Calculated properties

formula & symmetry & method & remark & E_form [eV atom⁻¹] \\
\hline
Pt3Sn4 & C2/m & MACE-MPA-0 (machine-learned potential) & - & -0.49 \\
Ga₅N₄P & Imm2, no. 44 & HSE06 & - & -0.40 \\
Pb₃Be₂S₅ & R-3m, no. 166 & rMS-RPBEl & doubtful: it includes the strain energy of another functional's geometry & -0.26 \\
NaLi₂Se₃S₆ & Imm2, no. 44 & PBEsol+D3(BJ) & doubtful: it includes the strain energy of another functional's geometry & -0.50 \\
LiSc₂BiO₆ & R3, no. 146 & r²SCAN & - & -2.55 \\
Ra₂ZnWO₆ & Fm-3m, no. 225 & revTPSS & doubtful: it includes the strain energy of another functional's geometry & -2.37 \\
MgZrRhZn & F-43m, no. 216 & HSE06 & doubtful: it includes the strain energy of another functional's geometry & -0.53 \\
RhPt₂Zn₄ & I4/mmm, no. 139 & r²SCAN & - & -0.51 \\